DFT results

We ran DFT-r2SCAN on an O atom (bonded to 2 In and 2 Ga; 3.54 Å from the defect) at an O vacancy (charge 0; the missing O was bonded to 1 In and 2 Ga; nearest metals Ga at 1.4 Å, In at 1.7 Å, Ga at 2.6 Å, Ga at 3.5 Å and Ga at 3.5 Å) in amorphous In-Ga oxide (In:Ga = 1:5) (remark: such values missed their lab check; a learned potential made the glass; includes a lasting rearrangement of the glass) and found that its quadrupole coupling C_Q of ¹⁷O is 3.66 MHz and its field-gradient asymmetry η is 0.13.